Computed values

GaB2Sb2P [Amm2, no. 38] was studied in DFT-r2SCAN (remark: doubtful: it includes the strain energy of another functional's geometry), where its formation energy per atom equals 0.6 eV atom⁻¹.

ScInAl4N6 [Cm] was studied in PW91 (remark: doubtful: it includes the strain energy of another functional's geometry), where its formation energy per atom equals -1.2 eV atom⁻¹.

PbCaVO4 [I4mm] was studied in revTPSS (remark: doubtful: it includes the strain energy of another functional's geometry), where its formation energy per atom equals -2.2 eV atom⁻¹.

Within DFT-PBEsol, Fe4Co [Fmmm] is found to have a formation energy per atom of 0.0 eV atom⁻¹.

Within SevenNet-l3i5 (machine-learned potential), HfWN2 [P-6m2, no. 187] (remark: doubtful: it relaxed to a cell whose proportions differ from the given one's by over 8%) is found to have a formation energy per atom of -0.9 eV atom⁻¹.

Within r²SCAN+rVV10, Sn2BiTaO6 [Pmm2, no. 25] is found to have a formation energy per atom of -1.8 eV atom⁻¹.

CoAu2Cu [C2/m, no. 12] was studied in PET-OMat-S (machine-learned potential), where its formation energy per atom equals 0.2 eV atom⁻¹.

Fe7Pt8Pd [Cmmm] was studied in DFT-PBEsol, where its formation energy per atom equals -0.2 eV atom⁻¹.